DFT results

Formula & Space group & Case & Functional & Bulk resistivity at room temperature [micro-ohm cm] \\
\hline
orthorhombic ordered ZrIn0.5Al0.5 & Cmmm, no. 65 & - & GGA-PBEsol & 23 \\
V2W3 & R-3m & - & r²SCAN & 6 \\
orthorhombic MoTaW4 & Cmmm, no. 65 & - & GGA-PBEsol & 5 \\
tetragonal TaTiW3 & I4mm, no. 107 & - & r²SCAN & 13 \\
TaPt2Cu & I4/mmm & - & GGA-PBEsol & 25 \\
cubic IrRuCuAl & F-43m, no. 216 & - & GGA-PBEsol & 18 \\
orthorhombic SrZnGa & Imm2, no. 44 & - & GGA-PBEsol & 45 \\
orthorhombic ordered Ba0.5Sr0.5Mg2 & Imm2, no. 44 & in the unit cell of BaSrAl4 & GGA-PBEsol & 54 \\